DFT results

orthorhombic BaIn [Cmcm]
functional: r2SCAN
magnetic moment per atom: 0.00 Bohr magnetons per atom